DFT results

We ran AM05 on rhombohedral SnGe3O8 (R-3, no. 148) (remark: doubtful: the cell and its end members may not have kept one structure) and found that its ΔE_mix vs. Pa-3 SnO2 and Pa-3 GeO2 is -9.846 meV per atom.